Simulation summary

crystal & space group & system & theory & remark & result \\
\hline
RuMg₂LiH₇ & No. 194 & Mg-site vacancy (V_Mg) & r²SCAN with HSE06 band edges & further charges may be stable & transition level above valence band (0/-2) 2.87 eV; transition level below conduction band (0/-2) 1.67 eV \\
delafossite CuScO2 & R-3m & (11-20) surface, ending in CuScO2 over CuScO2, from the bulk band edges & r²SCAN & - & ionization energy 4.19 eV \\
Se₂S (100) & No. 5 & Se termination above S & r²SCAN+rVV10 & - & outer atoms move out from slab middle (Se) 0.01 Å \\
GdFeO3-type TiYO₃ & - & - & r²SCAN+U & - & nearest neighbours (Ti–O) 2.03 Å; nearest neighbours (Y–O) 2.23 Å \\